First-principles data

* SnSi$_{3}$O$_{8}$ [#12], under biaxial strain of +1% in the (010) plane: DFT (PBEsol) V/N 9.0 A^3/atom
* IrSe$_{2}$ [#164]: DFT-LDA computed band gap 0.00 eV [experiment: IrSe2 (orthorhombic, Pnma): optical gap = 1.0 eV (polycrystal, p-type, approximate value)]
* ZnMgO$_{2}$ [#187], under biaxial strain of -0.5% in the (10$\bar{1}$0) plane: r2SCAN meta-GGA V/N 11.1 A^3/atom
* Ti$_{2}$PbSiO$_{8}$ [#156], pressure: 1 GPa: r2SCAN meta-GGA computed band gap 2.29 eV
* AlScGaInS$_{6}$ [#8]: DFT (PBE) V/N 20.8 A^3/atom
* AgMo [#65], under biaxial strain of +1% in the (100) plane: r2SCAN meta-GGA electronic DOS in a window of about ±0.2 eV centered on the Fermi energy 0.683 states/eV per atom, mean Fermi velocity ⟨v$_{F}$⟩ 5.704 10⁵ m/s, strain energy per atom 0.327 meV per atom, mean biaxial stress (tension positive) 0.455 GPa
* MgCd$_{2}$SeTe$_{2}$ [#156], under biaxial strain of +1% in the (0001) plane: DFT (PBE) strain energy per atom 1.198 meV per atom, mean biaxial stress (tension positive) 0.657 GPa
* Al$_{5}$InP$_{2}$As$_{4}$ [#25], under biaxial strain of -1.2% in the (010) plane: DFT (PBEsol) harmonic mean of the directional hole effective masses 0.256 m_0, strain energy per atom 3.126 meV per atom, mean biaxial stress (tension positive) -1.789 GPa